DFT results

layer of PhEt(ads) on Mo(110), 1.12 nm² cell, PhEt: ethylbenzene / optB88-vdW//rev-vdW-DF2 (remark: not checked against measurements) / mean adsorption energy per adsorbate (negative if bound) (0.9 per nm²) -2.48 eV / mean adsorption energy per adsorbate (negative if bound) (1.8 per nm²) -2.40 eV / mean adsorption energy per adsorbate (negative if bound) (2.7 per nm²) -1.93 eV
gaseous Sn(C2H5)Cl3 / ωB97X-D3(BJ) / dipole moment 3.71 D
elementary step SiCl3N(C(CH3)(NCH3))(CH3)* → SiCl3* + Me-amd* on NiSi(111) with mixed Ni/Si termination, Me-amd: N,N'-dimethylacetamidinate / optB88-vdW//rev-vdW-DF2 (remark: the same calculation in rev-vdW-DF2 missed its lab check; a lower, chelated state may have been missed; only an estimate, as no saddle converged) / activation barrier from the adsorbed reactant 0.72 eV
TiN(111), with a full layer of O in the places of the next N, and H on one O in three, carrying the product of Mo(CO)6 → Mo(CO)5* + CO, reaction Mo(CO)5* + H2 → Mo(CO)5(H2) (which leaves the surface), 0.93 nm² supercell, gas pressure 10 Pa / transition-state theory on rev-vdW-DF2//r²SCAN+rVV10 (remark: not checked against measurements; the precursor's own reaction is doubtful) / Arrhenius activation energy of the reaction from the adsorbed state (250 °C) 0.81 eV / log10 of the rate constant of the reaction from the adsorbed state in s⁻¹ (250 °C) 4.4 / log10 of the reverse rate constant in s⁻¹ (250 °C) 8.0 / log10 of the reaction probability per collision (250 °C) -8.7